Relaxed structures from a DFT study of S on Se's site in free-standing monolayer 1T-HfSe2

They can include metastable forms and reference structures, such as a clean host or a free molecule. Learned potentials proposed many of the starting structures, and made any amorphous part.

A slab (Hf36SSe71, charge -1, net moment 1 μB), relaxed in HSE06:
108
Lattice="22.623 0 0 -11.3115 19.5921 0 0 0 19" pbc="T T F"
Se 1.896 1.08 7.923
Se 20.724 1.081 7.927
Se -0.001 4.368 7.914
Se 3.765 4.352 7.943
Se 7.539 4.355 7.948
Se 15.084 4.354 7.949
Se 18.857 4.351 7.944
Se -1.888 7.623 7.946
Se 1.888 7.624 7.948
Se 5.658 1.088 7.953
Se 9.426 1.088 7.957
Se 13.198 1.089 7.961
Se 16.964 1.088 7.954
Se 11.312 4.355 7.959
Se 5.654 7.621 7.952
Se 9.426 7.622 7.959
Se 13.196 7.622 7.957
Se 16.968 7.62 7.955
Se -3.772 10.887 7.952
Se 0 10.888 7.957
Se 3.772 10.888 7.953
Se 7.542 10.889 7.965
Se 11.311 10.889 7.96
Se 15.081 10.889 7.964
Se -5.659 14.151 7.963
Se -1.886 14.152 7.962
Se 1.886 14.152 7.961
Se 5.658 14.152 7.967
Se 9.427 14.153 7.966
Se 13.195 14.154 7.967
Se -7.542 17.411 7.953
Se -3.772 17.416 7.963
Se 0 17.416 7.957
Se 3.772 17.416 7.966
Se 7.54 17.412 7.955
Se 11.31 17.419 7.955
Hf -0.004 0.026 9.496
Hf 3.763 0.003 9.505
Hf 7.537 0.002 9.518
Hf 11.31 0.002 9.519
Hf 15.082 0.002 9.522
Hf 18.853 0.004 9.508
Hf -1.865 3.256 9.492
Hf 1.862 3.255 9.49
Hf 5.645 3.264 9.504
Hf 9.423 3.265 9.514
Hf 13.198 3.266 9.516
Hf 16.975 3.266 9.509
Hf -3.766 6.525 9.505
Hf 0.002 6.528 9.497
Hf 3.768 6.525 9.504
Hf 7.539 6.528 9.512
Hf 11.311 6.53 9.514
Hf 15.085 6.529 9.513
Hf -5.656 9.794 9.516
Hf -1.886 9.793 9.511
Hf 1.884 9.795 9.513
Hf 5.654 9.795 9.518
Hf 9.425 9.796 9.52
Hf 13.196 9.796 9.519
Hf -7.542 13.064 9.524
Hf -3.772 13.061 9.519
Hf -0.002 13.061 9.517
Hf 3.77 13.061 9.521
Hf 7.542 13.064 9.525
Hf 11.311 13.065 9.526
Hf -9.431 16.335 9.519
Hf -5.659 16.33 9.523
Hf -1.887 16.328 9.52
Hf 1.885 16.327 9.521
Hf 5.657 16.329 9.524
Hf 9.428 16.336 9.52
S -0.002 2.178 10.852
Se 3.748 2.182 11.065
Se 7.531 2.179 11.068
Se 11.31 2.179 11.08
Se 15.088 2.18 11.071
Se 18.873 2.182 11.068
Se -1.878 5.425 11.055
Se 1.876 5.424 11.058
Se 5.647 5.438 11.065
Se 9.423 5.441 11.073
Se 13.197 5.442 11.071
Se 16.973 5.44 11.07
Se -3.769 8.698 11.067
Se -0.001 8.698 11.071
Se 3.766 8.698 11.067
Se 7.538 8.704 11.08
Se 11.31 8.704 11.075
Se 15.084 8.704 11.08
Se -5.656 11.97 11.076
Se -1.886 11.969 11.075
Se 1.882 11.969 11.073
Se 5.654 11.97 11.08
Se 9.425 11.972 11.081
Se 13.197 11.972 11.082
Se -7.547 15.242 11.078
Se -3.772 15.238 11.083
Se -0.002 15.236 11.076
Se 3.769 15.238 11.085
Se 7.543 15.243 11.08
Se 11.311 15.245 11.086
Se -9.441 18.524 11.065
Se -5.663 18.509 11.074
Se -1.889 18.505 11.076
Se 1.885 18.505 11.079
Se 5.66 18.509 11.075
Se 9.438 18.524 11.069
